Crystal	Space group	System	Functional	Remark	Result
CdIn2S4	Fd-3m	-	DFT (r2SCAN)	-	a-axis lattice thermal conductivity at 300 K (r2SCAN, phonon BTE) 5.84 W m-1 K-1; lattice contribution to the thermal conductivity along b at 300 K (Boltzmann transport, r2SCAN meta-GGA) 5.84 W m-1 K-1; c-axis κ_lat at 300 K from first-principles Boltzmann transport (r²SCAN) 5.84 W m-1 K-1; MFP below which phonons contribute 50% of κ_lat at 300 K (r²SCAN, BTE) 161.0 nm; Tr(κ_L)/3 of the isotopically pure material at 300 K (BTE, r2SCAN functional) 5.88 W m-1 K-1; four-phonon contribution to the total scattering rate of heat-carrying phonons at 300 K (BTE, r2SCAN) 9.6 %
CsAsF4	P21	-	DFT (r2SCAN)	-	high-frequency relative permittivity 2.16; frequency of the lowest-lying optic mode at the zone centre 24 1/cm; highest zone-centre phonon wavenumber with the longitudinal-optical (LO) correction 652 1/cm
orthorhombic Li-Ag-Cd compound LiAg2Cd	Pmmn, No. 59	-	r²SCAN, from the Fermi surface	-	average unscreened plasma frequency 7.28 eV
Sn2TeI2	R-3m	(01-18) surface	r²SCAN+rVV10	-	surface energy σ 0.22 J/m2
Ca2TmSbO6	R-3	-	hybrid DFT (HSE06)	4f levels left out	calculated lowest direct bandgap 6.11 eV
orthorhombic erbium ruthenium carbide Er3RuC4	Immm, No. 71	-	DFT (r2SCAN)	-	ratio of the second-largest to the largest principal plasma energy 0.83; planar-surface α_s 56 %; daylight transmittance at a film thickness of 10 nm 34 %; quasi-static Q_LSPR (−ε_1/ε_2) at 633 nm 0.00; reflectance at 633 nm 41 %; ΔR between polarizations at 633 nm 16 points
orthorhombic gallium niobium oxide GaNb3O9	Pmc21, No. 26	-	TASK	-	calculated E_g,dir^TASK − E_g,fund^TASK 0.01 eV
trigonal GeSi3O8	P3221, No. 154	-	DD-r²SCANH with spin-orbit coupling	-	energy by which the lowest direct gap exceeds the band gap with the DD-r2SCANH functional 0.06 eV
orthorhombic Nb-Ru-Al compound NbRu6Al5	Immm, No. 71	-	DFT (r2SCAN)	-	V/N 13.7 Å^3/atom
FeCo5Al4	R-3m	u: 7.5, double counting: fixed, bands: r2scan, kelvin: 600	r²SCAN+DMFT at 600 K with U = 7.5 eV and a fixed double counting	-	change in resistivity ρ on lowering the assumed scattering rate from Γ to Γ/10 25 %; thermoelectric power factor S²σ of the paramagnetic phase at 600 K from DMFT 3.8 μW/(cm K²); paramagnetic DMFT electronic thermal conductivity at 600 K 7.7 W m-1 K-1
rhombohedral indium telluride In7Te10	R32, No. 155	-	r²SCAN+rVV10	-	density ρ 5.59 g/cm3; energy relative to competing phases -2 meV/atom; E_coh 2.99 eV/atom
Y12Ni6Pb	Im-3	-	DFT (r2SCAN)	-	bulk elastic modulus 60 GPa